Simulation summary

At the HSE06-D3(BJ)//r²SCAN+rVV10 level, the reaction aniline → NHPh* + H* (by N-H scission) on amorphous HfO2 bearing 6.7 fluorine atoms per square nanometer (slab cell with a surface area of 1.19 nm²) (remark: not checked against measurements; one patch of a glass that a learned potential made; the slab has a lower form) shows a reaction energy (from the separated reactants to the adsorbed products) of -0.43 eV.